Computed values

## BaMnZnAs2 [P4/nmm, no. 129], share: 15
HSE06 with 15% exact exchange results
HSE06 band gap with 15% exact exchange: 0.34 eV